According to DFT-PBE, mercuric telluride (HgTe) (#181) (remark: doubtful) has a DOS near E_F (about ±0.2 eV) of 0.041 states/eV per atom. According to DFT-PBEsol, ordered Hf0.5Zr0.5C (#166) (+3% biaxial strain in the (0001) plane, other dimensions held) has a DOS near E_F (about ±0.2 eV) of 0.151 states/eV per atom. According to DFT (LDA), Pb4SiIBr3 (#215) (on the lattice of Ca4SiIBr3) (remark: doubtful) has a DOS near E_F (about ±0.2 eV) of 0.384 states/eV per atom. At the optB88-vdW level, PtPdTe4 (#12) shows a DOS near E_F (about ±0.2 eV) of 0.451 states/eV per atom. At the DFT (LDA) level, LaTiO2Se (#123) shows a DOS near E_F (about ±0.2 eV) of 0.328 states/eV per atom. At the DFT-PBEsol level, HfV (#187) (at 10 GPa) shows a DOS near E_F (about ±0.2 eV) of 1.428 states/eV per atom, a ⟨v_F⟩ of 2.408 10⁵ m/s, a spin polarization P close to the Fermi level of 28.51 % and a largest single-site spin moment (m_max) of 0.754 Bohr magnetons. At the DFT-PBEsol level, hafnium monocarbide (HfC) (#194) (on the lattice of HfN) shows a DOS near E_F (about ±0.2 eV) of 0.231 states/eV per atom. At the DFT-r2SCAN level, MoNbS4 (P-6m2) (on the lattice of MoReS4) shows a DOS near E_F (about ±0.2 eV) of 0.394 states/eV per atom. According to DFT (LDA), cobalt monotelluride (CoTe) (#194) has a DOS near E_F (about ±0.2 eV) of 0.832 states/eV per atom. According to DFT-PBE, MnFeNi2 (#47) (+1% biaxial strain in the (100) plane) has a DOS near E_F (about ±0.2 eV) of 0.837 states/eV per atom, a spin polarization P close to the Fermi level of -51.61 %, a largest single-site spin moment (m_max) of 3.367 Bohr magnetons, an E_strained − E_unstrained of 2.064 meV/atom and a mean in-plane normal stress in the tension-positive convention of 2.892 GPa. At the DFT-PBEsol level, PtPd2NiSi4 (#6) shows a DOS near E_F (about ±0.2 eV) of 0.265 states/eV per atom. At the revPBE level, HfMoN2 (#164) shows a DOS near E_F (about ±0.2 eV) of 0.267 states/eV per atom and a ⟨v_F⟩ of 3.920 10⁵ m/s. At the PW91 level, hexagonal chromium heminitride shows a DOS near E_F (about ±0.2 eV) of 0.997 states/eV per atom. According to DFT (LDA), FePt2Pd (#123) has a DOS near E_F (about ±0.2 eV) of 1.191 states/eV per atom, a ⟨v_F⟩ of 2.854 10⁵ m/s, a spin polarization P close to the Fermi level of -40.67 % and a largest single-site spin moment (m_max) of 3.215 Bohr magnetons. At the DFT-PBE level, CoAg (#187) shows a DOS near E_F (about ±0.2 eV) of 1.008 states/eV per atom, a ⟨v_F⟩ of 3.308 10⁵ m/s, a spin polarization P close to the Fermi level of -70.30 % and a largest single-site spin moment (m_max) of 1.803 Bohr magnetons. At the DFT-PBE level, La2FeTiO6 (#123) shows a DOS near E_F (about ±0.2 eV) of 0.289 states/eV per atom, a spin polarization P close to the Fermi level of -65.44 % and a largest single-site spin moment (m_max) of 3.004 Bohr magnetons. At the BLYP level, L1₁-ordered PtCu (-1% biaxial strain in the (0001) plane) shows a DOS near E_F (about ±0.2 eV) of 0.436 states/eV per atom, a ⟨v_F⟩ of 7.423 10⁵ m/s and a mean in-plane normal stress in the tension-positive convention of -2.881 GPa. At the DFT (LDA) level, rutile vanadium(IV) oxide (#136) shows a DOS near E_F (about ±0.2 eV) of 0.600 states/eV per atom, a spin polarization P close to the Fermi level of 56.37 % and a largest single-site spin moment (m_max) of 0.852 Bohr magnetons. According to rev-vdW-DF2, VRuNiSi (#119) (at 16 GPa) has a DOS near E_F (about ±0.2 eV) of 0.979 states/eV per atom, a ⟨v_F⟩ of 2.096 10⁵ m/s, a spin polarization P close to the Fermi level of -16.51 % and a largest single-site spin moment (m_max) of 0.625 Bohr magnetons. At the DFT (LDA) level, Ti4Hf2CN (#164) (on the lattice of Ti4V2CN) shows a DOS near E_F (about ±0.2 eV) of 0.709 states/eV per atom. At the DFT-r2SCAN level, rock-salt iron mononitride (on the lattice of VN) shows a DOS near E_F (about ±0.2 eV) of 0.688 states/eV per atom, a ⟨v_F⟩ of 5.140 10⁵ m/s, a spin polarization P close to the Fermi level of -31.21 % and a largest single-site spin moment (m_max) of 3.223 Bohr magnetons. At the MS2 level, MnNiInSn (#216) shows a DOS near E_F (about ±0.2 eV) of 0.437 states/eV per atom, a ⟨v_F⟩ of 5.313 10⁵ m/s, a spin polarization P close to the Fermi level of 36.35 % and a largest single-site spin moment (m_max) of 3.903 Bohr magnetons. At the DFT-PBE level, PtSi (F-43m) (at 12 GPa) shows a DOS near E_F (about ±0.2 eV) of 0.392 states/eV per atom, a ⟨v_F⟩ of 9.706 10⁵ m/s and a ΔH relative to Pnma of 580.1 meV/atom. According to DFT-PBE, TaWC (#12) (-3.6% biaxial strain in the (001) plane, other dimensions held) has a DOS near E_F (about ±0.2 eV) of 0.340 states/eV per atom, an E_strained − E_unstrained of 87.39 meV/atom and a mean in-plane normal stress in the tension-positive convention of -31.58 GPa.